Calculated properties

Q: What does HSE06 give for a neutral P vacancy in SrCoZnP (space group P4/nmm) (32-atom cell)?
A: The electronic density of states near the Fermi level (within about 0.4 eV) is 0.364 states/eV per atom, the degree of spin polarisation around EF is 13.74 % and the maximum spin magnetic moment on a single atom is 1.516 μ_B.